## amorphous InGaZnO4 quenched at 270 K/ps, O atom (bonded to 2 In and 1 Ga; 3.28 Å from the defect) at an O vacancy holding one H (charge -1; as H on metal; the missing O was bonded to 1 In, 1 Ga and 1 Zn; nearest metals Zn at 1.6 Å, In at 2.0 Å, Ga at 2.5 Å, Zn at 3.1 Å and Zn at 3.5 Å)
HSE06 on r2SCAN geometries results
remark: such values missed their lab check; a learned potential made the glass; it may ionize in a larger cell; metals trap two of the electrons, and in HSE06 such forms are almost never as stable as charge +1; includes a lasting rearrangement of the glass
¹⁷O QCC (C_Q): 4.54 MHz